Within binary-encounter-Bethe (BEB) theory on G0W0 levels//ωB97X-D3(BJ), gaseous Sc(allyl)3 (name: tris(allyl)scandium) (remark: not checked against measurements) is found to have a maximum total ionisation cross section by electron impact of 29.5 Å² and an electron kinetic energy at the ionisation cross-section peak (E_peak) of 70 eV.

Within binary-encounter-Bethe (BEB) theory on G0W0 levels//ωB97X-D3(BJ), gaseous MoO2Cl2(OH2) (name: aquadichlorodioxomolybdenum) (remark: not checked against measurements) is found to have a maximum total ionisation cross section by electron impact of 16.2 Å² and an electron kinetic energy at the ionisation cross-section peak (E_peak) of 82 eV.

Within binary-encounter-Bethe (BEB) theory on G0W0 levels//ωB97X-D3(BJ), gaseous Si(OH)4 (name: tetrahydroxysilane) (remark: this method missed its lab check) is found to have a maximum total ionisation cross section by electron impact of 10.3 Å².

gaseous SiF4(PMe3) (name: tetrafluoro(trimethylphosphine)silicon) was studied in binary-encounter-Bethe (BEB) theory on G0W0 levels//ωB97X-D3(BJ) (remark: this method missed its lab check), where its maximum total ionisation cross section by electron impact equals 18.8 Å².

gaseous ZnCl(hfac) (name: chloro(hexafluoroacetylacetonato)zinc) was studied in binary-encounter-Bethe (BEB) theory on Hartree-Fock orbitals with an ωB97M-V threshold (remark: this method missed its lab check), where its maximum total ionisation cross section by electron impact equals 19.5 Å².

Within binary-encounter-Bethe (BEB) theory on G0W0 levels//ωB97X-D3(BJ), gaseous Cu(acac)(PH3) (name: (acetylacetonato)(phosphine)copper) (remark: not checked against measurements) is found to have a maximum total ionisation cross section by electron impact of 25.0 Å² and an electron kinetic energy at the ionisation cross-section peak (E_peak) of 83 eV.

Within binary-encounter-Bethe (BEB) theory on G0W0 levels//ωB97X-D3(BJ), gaseous As(SH)2 (name: bis(sulfanyl)arsenic) (remark: this method missed its lab check) is found to have a maximum total ionisation cross section by electron impact of 13.1 Å².

gaseous SnF4(OMe2) (name: (dimethyl ether)tetrafluorotin) was studied in binary-encounter-Bethe (BEB) theory on Hartree-Fock orbitals with an ωB97M-V threshold (remark: this method missed its lab check), where its maximum total ionisation cross section by electron impact equals 12.7 Å².

Within binary-encounter-Bethe (BEB) theory on G0W0 levels//ωB97X-D3(BJ), gaseous LaH(OiPr)2 (name: hydridodiisopropoxolanthanum) (remark: not checked against measurements) is found to have a maximum total ionisation cross section by electron impact of 28.4 Å² and an electron kinetic energy at the ionisation cross-section peak (E_peak) of 73 eV.

Within binary-encounter-Bethe (BEB) theory on Hartree-Fock orbitals with an ωB97M-V threshold, gaseous SiEtCl3 (name: trichloro(ethyl)silane) (remark: this method missed its lab check) is found to have a maximum total ionisation cross section by electron impact of 16.7 Å².

gaseous InFCl (name: chlorofluoroindium) was studied in binary-encounter-Bethe (BEB) theory on Hartree-Fock orbitals with an ωB97M-V threshold (remark: this method missed its lab check), where its maximum total ionisation cross section by electron impact equals 7.66 Å².

Within binary-encounter-Bethe (BEB) theory on Hartree-Fock orbitals with an ωB97M-V threshold, gaseous SiF(NH3) (name: amminefluorosilicon) (remark: this method missed its lab check) is found to have a maximum total ionisation cross section by electron impact of 7.94 Å².

Within binary-encounter-Bethe (BEB) theory on G0W0 levels//ωB97X-D3(BJ), gaseous Sc(SH) (name: (sulfanyl)scandium) (remark: not checked against measurements; a ground state's spin is unsure; spin-contaminated) is found to have a maximum total ionisation cross section by electron impact of 10.1 Å² and an electron kinetic energy at the ionisation cross-section peak (E_peak) of 54 eV.

Within binary-encounter-Bethe (BEB) theory on G0W0 levels//ωB97X-D3(BJ), gaseous TiCl2(OH)2 (name: dichlorodihydroxotitanium) (remark: not checked against measurements) is found to have a maximum total ionisation cross section by electron impact of 14.3 Å² and an electron kinetic energy at the ionisation cross-section peak (E_peak) of 78 eV.

gaseous Ga(SiH3) (name: (silyl)gallium) was studied in binary-encounter-Bethe (BEB) theory on Hartree-Fock orbitals with an ωB97M-V threshold (remark: this method missed its lab check), where its maximum total ionisation cross section by electron impact equals 8.66 Å².

gaseous AlH(NMe2) (name: (dimethylamido)hydridoaluminium) was studied in binary-encounter-Bethe (BEB) theory on G0W0 levels//ωB97X-D3(BJ) (remark: this method missed its lab check), where its maximum total ionisation cross section by electron impact equals 12.5 Å².

gaseous GaCl2(NC4H8) (name: dichloro(pyrrolidino)gallium) was studied in binary-encounter-Bethe (BEB) theory on Hartree-Fock orbitals with an ωB97M-V threshold (remark: this method missed its lab check), where its maximum total ionisation cross section by electron impact equals 20.1 Å².

Within binary-encounter-Bethe (BEB) theory on G0W0 levels//ωB97X-D3(BJ), gaseous TeMe(NHMe) (name: methyl(methylamido)tellurium) (remark: this method missed its lab check) is found to have a maximum total ionisation cross section by electron impact of 14.7 Å².

Within binary-encounter-Bethe (BEB) theory on G0W0 levels//ωB97X-D3(BJ), gaseous Au(CNMe) (name: (methyl isocyanide)gold) (remark: not checked against measurements) is found to have a maximum total ionisation cross section by electron impact of 14.4 Å² and an electron kinetic energy at the ionisation cross-section peak (E_peak) of 72 eV.

Within binary-encounter-Bethe (BEB) theory on Hartree-Fock orbitals with an ωB97M-V threshold, gaseous BCl2(NEtMe) (name: dichloro(ethylmethylamino)borane) (remark: this method missed its lab check) is found to have a maximum total ionisation cross section by electron impact of 17.4 Å².

gaseous ZrCl2(OtBu) (name: (tert-butoxo)dichlorozirconium) was studied in binary-encounter-Bethe (BEB) theory on G0W0 levels//ωB97X-D3(BJ) (remark: not checked against measurements), where its maximum total ionisation cross section by electron impact equals 24.6 Å² and its electron kinetic energy at the ionisation cross-section peak (E_peak) equals 72 eV.

gaseous MgCp(SiH3) (name: (cyclopentadienyl)(silyl)magnesium) was studied in binary-encounter-Bethe (BEB) theory on G0W0 levels//ωB97X-D3(BJ) (remark: this method missed its lab check), where its maximum total ionisation cross section by electron impact equals 19.7 Å².

Within binary-encounter-Bethe (BEB) theory on Hartree-Fock orbitals with an ωB97M-V threshold, gaseous AlClBr2 (name: dibromochloroaluminium) (remark: this method missed its lab check) is found to have a maximum total ionisation cross section by electron impact of 13.0 Å².

gaseous GaMe2(iPr) (name: isopropyldimethylgallium) was studied in binary-encounter-Bethe (BEB) theory on Hartree-Fock orbitals with an ωB97M-V threshold (remark: this method missed its lab check), where its maximum total ionisation cross section by electron impact equals 17.4 Å².